Simulation summary

Calculations on CaCu$_4$In [F$\bar{4}$3m, No. 216] (uniaxially strained by +1.5% along [001]) with r2SCAN+D3(BJ) yield a density of states within about 0.2 eV of the Fermi level of 0.444 states/eV per atom.
With PET-MAD-S 1.6 (machine-learned potential), we obtain for Na$_2$ThSnS$_4$ [P2/m, No. 10] a formation energy of -1.55 eV/atom.